Simulation summary

[DFT (PBEsol)] Nb2Mo2CN3 [P2/m], (110) surface, 10.2 Å film: vacuum work function = 3.78 eV
[HISS] cobalt(II) tellurite(001) slab [Pnma, #62], 7.9 Å thick layer (remark: not the ground state): calculated bandgap energy = 4.37 eV
[HSE06 hybrid DFT] HgZn4S2Te3 [Cm], (010) surface, 6.2 Å film: electron affinity χ = 3.42 eV
[r2SCAN+rVV10] Ba2SeTe [P4/mmm, #123], neutral missing tellurium atom, 32 atoms per supercell (remark: doubtful): calculated largest E_g near the Fermi energy = 1.803 eV
[r2SCAN meta-GGA] hexagonal MnFeP [P-62m], neutral P vacancy (next to 3 Fe and 6 Mn), 27-atom cell: electronic density of states near the Fermi level (within about 0.4 eV) = 0.292 states/eV per atom, spin polarization ratio near the Fermi energy = -18.94 %, total spin magnetic moment of the cell = 42.71 Bohr magnetons, largest atomic spin magnetic moment = 3.324 Bohr magnetons
[vdW-DF3-opt1] NbMo4Cr(101) slab [P4/mmm, #123], 11.8 Å thick layer (remark: doubtful: it includes the strain energy of another functional's geometry): E_surf = 3.30 J/m^2
[r2SCAN meta-GGA] PtPdNi2 [P4mm], Fe substituting for Ni (next to 8 Ni and 4 Pt), 1 in 16: a = 2.696 angstrom, cell parameter along the c axis = 7.154 angstrom, mean distance between the dopant and its 12 nearest neighbours = 2.581 angstrom, change in average atomic volume = 0.375 %
[HISS] Mg2GaAl3O8 [R3m]: calculated largest E_g near the Fermi energy = 6.806 eV, calculated highest occupied to lowest unoccupied eigenvalue gap = 6.806 eV
[HSE06 hybrid DFT] LaYSc2Zn2In2 [P-4m2]: bulk modulus = 62 GPa
[LAK] Pd3B [P6322] (remark: doubtful: it includes the strain energy of another functional's geometry): formation energy per atom = -0.20 eV per atom
[MACE-MPA-0 (machine-learned potential)] Zn7S3Te4 [Imm2, #44]: shear modulus (VRH average) = 21.61 GPa, aggregate Young's modulus Y (VRH) = 56.07 GPa, Poisson's ratio (Hill) = 0.297, polycrystalline P-wave velocity = 3.890 km/s, transverse acoustic velocity v_T in polycrystalline form = 2.089 km/s, Debye temperature (elastic) = 235.9 K
[DFT-LDA] Hf6PdGa2(10-10) slab [P-62m, #189], 20.2 Å thick layer: electronic density of states near the Fermi level (within about 0.2 eV) = 1.079 states/eV per atom
[HSE06 hybrid DFT] NaBa3Ru2O9 [P-3m1, #164]: electronic density of states near the Fermi level (within about 0.4 eV) = 0.450 states/eV per atom
[r2SCAN+SOC] MoRh2 [Pnma], (001) surface, 4.1 Å film: electronic density of states near the Fermi level (within about 0.2 eV) = 0.959 states/eV per atom
[optB86b-vdW] YPd2Si2, (100) film, slab thickness of about 8 Å (remark: doubtful): electronic density of states near the Fermi level (within about 0.2 eV) = 0.588 states/eV per atom
[optB88-vdW] TiTaNbMo6 [Fmm2, #42] (remark: doubtful: it includes the strain energy of another functional's geometry): formation energy per atom = -0.08 eV per atom